Simulation summary

When an ordered monolayer of C6H6O (R-OH → RO* + H*, R = phenyl, H* on a surface anion) on bare tetragonal SrTiO3(001), SrO-ended (3.3 molecules per nm², 1 per cell) is calculated with rev-vdW-DF2 (remark: this kind of calculation missed its lab check; such tilts were far too large), the tilt of the tails from the surface normal is 47 degrees.
When the band of the Ru-F stretch of F bonded to Ru and W (mixed with the Ru-W stretch of W bonded to four F and three Ru; one mode per cell) at the reacting site before the step WF4* → WF3* + F* (earlier: WF6 dissociates at its bond to F, then the fragment gives F to the face) on Ru(0001) with no preadsorbed species (slab model with a cell area of 1.0 nm²) is calculated with DFT-PBEsol, the mean length of the stretching bonds is 2.201 Å.
We ran RPBE on N transport along the Σ9 (221) symmetric [1-10]-tilt grain boundary in face-centered cubic Rh (remark: the same calculation in r2SCAN missed its lab check) and found that its activation energy including any defect formation (along [1-10]) is 0.62 eV, its activation energy including any defect formation (along [11-4]) is 1.36 eV, its activation energy in the easiest direction minus the bulk's is -0.51 eV and its activation energy in the easiest direction minus the bulk's, plus the segregation energy is -1.45 eV.
When Sc on Si's site next to vanadium (V, which isn't a vacancy) on Si's site in 4H-SiC in P63mc (in its lowest form at each charge) is calculated with DFT-HSE06 (remark: not checked against measurements), the relaxation volume (charge +1, Fermi level at the valence band top) is 10.8 Å³, the relaxation volume (charge +1, Fermi level at the conduction band bottom) is 11.2 Å³, the slope of the formation energy with tensile biaxial strain in the (001) plane (charge +1, Fermi level at the valence band top) is -368 meV/%, the slope of the formation energy with tensile strain under uniaxial stress along [100] (charge +1, Fermi level at the valence band top, minimum over orientations) is -163 meV/% and the slope of the formation energy with tensile strain under uniaxial stress along [100] (charge +1, Fermi level at the valence band top, maximum over orientations) is -131 meV/%.
We ran DFT-PBEsol on Ti on an Al site at the Σ9 (221)[1-10] symmetric tilt grain boundary of CsCl-structured RuAl (areal solute density 1/0.80 nm⁻²) (remark: not checked against measurements; the fracture surfaces are metastable) and found that its Rice-Wang change in the work of separation per solute atom (negative if embrittling) (solute at its most stable site on either fracture surface) is -0.07 eV.
We ran RPBE-D3//r2SCAN+rVV10 on pyridine adsorbed on bare amorphous Al2O3 (intact molecule, surface coverage 0.90 nm^-2) (remark: not checked against measurements; one small patch, and a learned potential made the glass; a bond of the surface opens) and found that its adsorption energy (negative if bound) is -1.50 eV.
We ran PBEsol on HSE06 geometries on Os on the Ge site (Os_{Ge}) in rutile germanium dioxide in P4_2/mnm (charge +1, spin 3/2, about D2h symmetry, nucleus: Ge with 6 O at 1.87 to 1.95 Å, 3.48 Å from the atom with the most spin, mean of 4 alike) (remark: the ground state is unsure; not a gapped ground state in this method; the isotropic part lacks core polarization) and found that its isotropic ⁷³Ge hyperfine coupling a is -1.67 MHz and its axial ⁷³Ge hyperfine coupling b (A∥ = a + 2b) is -0.14 MHz.
When La on the Zr site (La_{Zr}) in zircon-type ZrSiO4 (charge +1, spin 1, about C1 symmetry, nucleus: O with 1 Si at 1.60 Å, 1 Zr at 2.14 Å and 1 La at 2.44 Å, 2.43 Å from the atom with the most spin) is calculated with r2SCAN on HSE06 geometries (remark: the defect's images may have set the spin's place; in a test radical the isotropic part was over 25% off the all-electron value), the isotropic ¹⁷O hyperfine coupling a is -5.16 MHz and the axial ¹⁷O hyperfine coupling b (A∥ = a + 2b) is -8.75 MHz.
We ran LAK on r2SCAN geometries on an O atom (bonded to 3 In and 1 Ga; 3.69 Å from the defect) at interstitial H (charge +1; as a hydroxyl; nearest metals In at 2.4 Å, In at 2.6 Å, Ga at 3.0 Å, In at 3.1 Å and In at 3.3 Å) in amorphous In-Ga-Zn oxide (In:Ga:Zn = 3:2:1) (remark: such values missed their lab check; a learned potential made the glass) and found that its quadrupole coupling C_Q of ¹⁷O is 2.27 MHz.
We ran HSE06 on r2SCAN geometries on an O atom (bonded to 2 Ga and 1 Zn; 3.88 Å from the defect) at interstitial H (charge -1; as a hydroxyl; nearest metals Zn at 2.4 Å, Zn at 2.5 Å, Zn at 2.5 Å, Ga at 2.5 Å and Zn at 2.9 Å) in non-crystalline In–Ga–Zn oxide with [In]:[Ga]:[Zn] = 1:1:2 (remark: such values missed their lab check; a learned potential made the glass; it may ionize in a larger cell; metals trap two of the electrons, and in HSE06 such forms are almost never as stable as charge +1) and found that its quadrupole coupling C_Q of ¹⁷O is 5.58 MHz.
When the elementary step CH2CH* + * → C2H2* + H* on Ir(100) is calculated with optB88-vdW//rev-vdW-DF2 (remark: not checked against measurements), the reaction energy (each species adsorbed separately) is -0.77 eV.
We ran r2SCAN+rVV10 on the band of the wag of NH2 bonded to two Si (one mode per cell) at the reacting site before the step N-MoF5* + N2H4 → N-MoF4(NHNH2)* + HF (earlier: MoF6 binds at N-H and loses F as HF; one surface proton had also moved) on β-Si3N4(0001) with surface densities of 6.0 nm⁻² for NH2 and 6.0 nm⁻² for NH (slab model with a cell area of 1.5 nm²) (remark: not checked against measurements) and found that its infrared intensity (per cell, field normal to the surface) is 20 km/mol.